Simulation summary

r²SCAN predicts that AsCs$_6$Rb (C2/c, No. 15) has a shear modulus of elasticity of 1 GPa and a tensile modulus of 2 GPa.
r²SCAN, intrinsic part, bands filled at 300 K gives NbSi (Cmcm) a σ$_{SH}$ (r2SCAN, spin ∥ spin current) of 41 ħ/e S/cm and an intrinsic spin Hall conductivity calculated with r²SCAN of -123 ħ/e S/cm.
r²SCAN predicts that a (100)-oriented surface of GeO$_5$SnSr (C2/c, No. 15) has a valence band maximum below the vacuum level of 6.5 eV.
r²SCAN predicts that a (310)-oriented surface of AlGa$_3$Sb$_4$ (P-43m, No. 215) has a specific surface energy of 0.7 J m⁻².
r²SCAN+rVV10 gives AlCdSbSe (Pmn2$_1$, No. 31) a V/N of 29 Å³ per atom.
r²SCAN+U+rVV10 gives CdCu$_2$O$_4$ (I4$_1$/a, No. 88) a K$_0$ of 155 GPa.
r²SCAN predicts that a (10-17)-oriented surface of InMg$_2$O$_6$Ta (R3, No. 146) has a specific surface energy of 1.4 J m⁻².
r²SCAN predicts that a (100)-oriented surface of B1 InN has a specific surface energy of 1.0 J m⁻².